Crystal & System & Theory & Remark & Result \\
\hline
surface reaction SiH$_4$(ad) → SiH$_3$(ad) + H(ad) on the Si termination of C54-TiSi$_2$(111) in the presence of 10.3 preadsorbed Cl atoms per nm² & surface cell area 1.36 nm² & harmonic transition-state theory on rev-vdW-DF2 & this method missed its lab check on clean surfaces' barriers; the surface itself rearranges; the layer rearranges into a lower form than its reference; the layer has a lower arrangement that the search missed; counts from the reactant's rearranged layer; the top may be too high, as its layer is in a higher form than the reactant's; may include a further rebuilding of the surface & lg(k$_{fwd}$/s⁻¹) at 200 °C 0.3; lg(k$_{fwd}$/s⁻¹) at 300 °C 2.0; lg(k$_{fwd}$/s⁻¹) at 400 °C 3.2 \\
conversion of the ring species cyclo[C(CH$_2$CH$_3$)CHCH(O)CHCHCH]* to cyclo[C(CHCH$_3$)CHCH(O)CHCHCH]* with release of H* onto Mo(111) & - & harmonic transition-state theory on optB88-vdW//rev-vdW-DF2 & the same calculation in rev-vdW-DF2 missed its lab check on barriers & lg(k$_{fwd}$/s⁻¹) at 200 °C 11.6; lg(k$_{fwd}$/s⁻¹) at 300 °C 11.8; lg(k$_{fwd}$/s⁻¹) at 400 °C 12.0; log10 of the reverse reaction rate per site in s⁻¹ at unit coverages and 300 °C 7.5 \\
H loss from SiH$_2$CH$_3$* to give SiHCH$_3$* and H* on the Si-terminated (10$\bar{1}$1) facet of hexagonal-phase MoSi$_2$ & - & harmonic transition-state theory on optB88-vdW//rev-vdW-DF2 & the same calculation in rev-vdW-DF2 missed its lab check on barriers & lg(k$_{fwd}$/s⁻¹) at 200 °C 10.2; lg(k$_{fwd}$/s⁻¹) at 300 °C 10.6; lg(k$_{fwd}$/s⁻¹) at 400 °C 11.0; log10 of the reverse reaction rate per site in s⁻¹ at unit coverages and 300 °C 7.2 \\
step Cu(CF$_3$C(O)CC(CF$_3$)O)* → Cu* + CF$_3$C(O)CC(CF$_3$)O* on the Al-terminated θ-CuAl$_2$(001) surface & - & harmonic transition-state theory on rev-vdW-DF2 & this method missed its lab check on barriers & lg(k$_{fwd}$/s⁻¹) at 200 °C 7.4; lg(k$_{fwd}$/s⁻¹) at 300 °C 8.3; lg(k$_{fwd}$/s⁻¹) at 400 °C 8.9 \\
the reaction Ru(acac)2* + O* → Ru(CH3C(O)CHC(CH2)O)(acac)* + OH* on Ru(10-11) & acac: acetylacetonate & harmonic transition-state theory on rev-vdW-DF2 & this method missed its lab check on barriers & log10 of the forward reaction rate per site in s⁻¹ at unit coverages and 200 °C 1.2; log10 of the forward reaction rate per site in s⁻¹ at unit coverages and 300 °C 3.1; log10 of the forward reaction rate per site in s⁻¹ at unit coverages and 400 °C 4.4; log10 of the reverse reaction rate per site in s⁻¹ at unit coverages and 300 °C 2.8 \\
AlHF$_2$* → AlHF* + F* on Ir(111) & - & harmonic transition-state theory on optB88-vdW//rev-vdW-DF2 & the same calculation in rev-vdW-DF2 missed its lab check on barriers; a bond is so stretched that an adsorbate may be little more than its pieces; the barrier may be too low, as DFT didn't follow the whole path; the barrier may be far too high, as the path may not begin at the reactant's lowest pose & lg(k$_{fwd}$/s⁻¹) at 200 °C -13.7; lg(k$_{fwd}$/s⁻¹) at 300 °C -9.1; lg(k$_{fwd}$/s⁻¹) at 400 °C -5.9; log10 of the reverse reaction rate per site in s⁻¹ at unit coverages and 300 °C 1.1 \\
ring-opening step cyclo[CCH(O)CHCHCH]* -> CCHCHCHCHO* on the Rh(211) surface & - & harmonic transition-state theory on r2SCAN+rVV10//rev-vdW-DF2 & the same calculation in rev-vdW-DF2 missed its lab check on barriers; the slab's lower magnetic state isn't used & lg(k$_{fwd}$/s⁻¹) at 200 °C 5.4; lg(k$_{fwd}$/s⁻¹) at 300 °C 6.9; lg(k$_{fwd}$/s⁻¹) at 400 °C 8.0; log10(k$_{rev}$/s⁻¹) at 300 °C -2.9 \\
the reaction TiHCl3* → TiCl3* + H* on Al-terminated γ-TiAl(110) & - & harmonic transition-state theory on RPBE//rev-vdW-DF2 & - & lg(k$_{fwd}$/s⁻¹) at 200 °C 7.9; lg(k$_{fwd}$/s⁻¹) at 300 °C 8.9; lg(k$_{fwd}$/s⁻¹) at 400 °C 9.7 \\
the reaction CNH2* → CNH* + H* on Al/Sc-terminated Al3Sc(111) & - & harmonic transition-state theory on optB88-vdW//rev-vdW-DF2 & the same calculation in rev-vdW-DF2 missed its lab check on barriers & lg(k$_{fwd}$/s⁻¹) at 200 °C 3.2; lg(k$_{fwd}$/s⁻¹) at 300 °C 5.0; lg(k$_{fwd}$/s⁻¹) at 400 °C 6.3; log10 of the reverse reaction rate per site in s⁻¹ at unit coverages and 300 °C 2.1 \\
the reaction SiI2N(C(CH3)(NCH(CH3)2))(CH(CH3)2)* → iPr-amd* + SiI2* on Si-terminated CoSi2(111) & iPr-amd: N,N'-diisopropylacetamidinate & harmonic transition-state theory on optB88-vdW//rev-vdW-DF2 & the same calculation in rev-vdW-DF2 missed its lab check on barriers & lg(k$_{fwd}$/s⁻¹) at 200 °C 3.5; lg(k$_{fwd}$/s⁻¹) at 300 °C 5.1; lg(k$_{fwd}$/s⁻¹) at 400 °C 6.3; log10 of the reverse reaction rate per site in s⁻¹ at unit coverages and 300 °C 4.0 \\